Computed values

We ran PBEsol on RbScIn₂Cl₆ (space group R3, No. 146) and found that its lowest optical phonon at the zone centre (negative if imaginary) is 41.44 cm⁻¹, its mean electronic relative permittivity is 3.619 and its long-wavelength refractive index (mean over directions) is 1.902.